According to r2SCAN, Hf5ZrP2As2 (Amm2) has a heat of formation of -0.9 eV/atom.
According to SOGGA, Co5Ga6 (Immm) (remark: doubtful: it includes the strain energy of another functional's geometry) has a heat of formation of -0.4 eV/atom.
According to r2SCAN, Zn8InGa3Mg4 (P-1) has a heat of formation of 0.0 eV/atom.
According to SG4, Pb$_{7}$S$_{5}$Se$_{2}$ (P$\bar{1}$) (remark: doubtful: it includes the strain energy of another functional's geometry) has a heat of formation of -0.5 eV/atom.
According to PET-OMat-S (machine-learned potential), Hf$_{2}$VTa$_{6}$C$_{6}$ (Immm) has a heat of formation of -0.6 eV/atom.
According to HSE06, La$_{4}$Y$_{2}$PSb$_{5}$ (P$\bar{1}$) (remark: doubtful: it includes the strain energy of another functional's geometry) has a heat of formation of -1.5 eV/atom.
At the BLYP level, LaIrAuAl5 (Imm2) (remark: doubtful: it includes the strain energy of another functional's geometry) shows a heat of formation of -0.7 eV/atom.
At the PET-MAD-S 1.6 (machine-learned potential) level, Y$_{5}$ScAl$_{4}$ (P4/mmm) shows a heat of formation of -0.4 eV/atom.
According to r2SCAN, RbScHgF$_{6}$ (P312) has a heat of formation of -3.1 eV/atom.
According to optB88-vdW, a two-dimensional (2D) nanosheet of HfTaSe$_{2}$Te$_{2}$ (P2/m) (number of layers: 1) (remark: doubtful: it includes the strain energy of another functional's geometry) has a heat of formation of -0.8 eV/atom.
According to PET-OMat-S (machine-learned potential), PtPd2Ag3 (P-3m1) has a heat of formation of 0.0 eV/atom.
At the PET-OMat-S (machine-learned potential) level, Sc$_{2}$TaC$_{2}$ (C2/c) shows a heat of formation of -0.6 eV/atom.
According to HSE06, MgAg$_{2}$SnSe$_{4}$ (I$\bar{4}$2m) has a heat of formation of -0.6 eV/atom.
According to optB86b-vdW, TaW$_{3}$SSe$_{7}$ (Cm) (remark: doubtful: it includes the strain energy of another functional's geometry) has a heat of formation of -0.7 eV/atom.
According to MACE-MPA-0 (machine-learned potential), Pd2AuIn2 (P4/mbm) has a heat of formation of -0.4 eV/atom.
At the r2SCAN level, CsH2AsO4 (Fdd2) shows a heat of formation of -1.5 eV/atom.
According to SevenNet-0 (machine-learned potential), Nb$_{6}$MoMn (Cmmm) has a heat of formation of -0.1 eV/atom.
At the PBEsol level, Sc$_{3}$CoZn$_{2}$ (P4/mmm) shows a heat of formation of -0.4 eV/atom.
At the r2SCAN level, Ni2GaSi (P4/mmm) shows a heat of formation of -0.4 eV/atom.
According to PET-OMat-S (machine-learned potential), Ca$_{5}$Mg$_{4}$Y (P4/mmm) has a heat of formation of 0.0 eV/atom.
According to PBEsol, VCu$_{2}$ (I4/mmm) has a heat of formation of 0.1 eV/atom.
At the PET-OMAD-S (machine-learned potential) level, Al$_{2}$Nb$_{2}$C$_{3}$ (C2/m) shows a heat of formation of 0.0 eV/atom.
At the MS0 level, Cs$_{2}$MnI$_{6}$ (Fm$\bar{3}$m) shows a heat of formation of -1.1 eV/atom.
According to r2SCAN, Ti$_{4}$Ta$_{2}$MoWAl$_{16}$ (Pm) has a heat of formation of -0.3 eV/atom.